DFT results

crystal	space group	theory	result
C9H18N2O3S	P21, no. 4	r2SCAN+rVV10 shifted to the HSE06 gap	refractive index in the long-wavelength limit 1.64; ε∞ 2.68; refractive index at a wavelength of 589 nm 1.65; birefringence Δn at long wavelengths 0.024; refractive-index anisotropy at 589 nm 0.023; Abbe value 60
Ag2BeSnSe4	I-4	r2SCAN+rVV10	EFG Vzz (Be) 0.023 ×10²¹ V/m²; asymmetry parameter η of the Be EFG tensor 0.00; absolute value of the nuclear quadrupole coupling constant of beryllium 0.030 MHz; Be NQR frequency ν_NQR (highest line) 0.015 MHz; EFG Vzz (Sn) -1.00 ×10²¹ V/m²; asymmetry parameter η of the Sn EFG tensor 0.00
V4CoPt5	Pmmm, no. 47	r2SCAN	Drude plasma energy ħΩ_p 2.93 eV; Fermi velocity vF (rms) 2.54 ×10⁵ m/s; resistivity–mean free path product (ρλ) 17.3 ×10⁻¹⁶ Ω m²; lowest Drude plasma frequency 2.45 eV; largest intraband plasma frequency 3.17 eV; best-axis ρλ 13.4 ×10⁻¹⁶ Ω m²
Ni4GaGe	Pmc21, no. 26	r2SCAN	3d-projected local density of states at the Fermi level per eV per nickel atom 0.41; 4s-projected local density of states at the Fermi level per eV per gallium atom 0.023; 4p-projected local density of states at the Fermi level per eV per gallium atom 0.17; 4s-projected local density of states at the Fermi level per eV per germanium atom 0.024; 4p-projected local density of states at the Fermi level per eV per germanium atom 0.21
Zr2AlSb3	P-4m2	r2SCAN	4d-projected local density of states at the Fermi level per eV per zirconium atom 0.54; 3p-projected local density of states at the Fermi level per eV per aluminum atom 0.23; 5s-projected local density of states at the Fermi level per eV per antimony atom 0.008; 5p-projected local density of states at the Fermi level per eV per antimony atom 0.17
RbAu3Ga2	Pnma, no. 62	r2SCAN	average Bader volume per Rb atom 25.8 Å³; average Bader volume per Au atom 26.0 Å³; average Bader volume per Ga atom 14.7 Å³
PtZnGa2	Cmcm, no. 63	r2SCAN	average interband ε₂ between 800 and 2500 nm 37
GdCu4Ag	F-43m, no. 216	r2SCAN	Drude plasma energy ħΩ_p 3.22 eV; Fermi velocity vF (rms) 3.55 ×10⁵ m/s; resistivity–mean free path product (ρλ) 19.2 ×10⁻¹⁶ Ω m²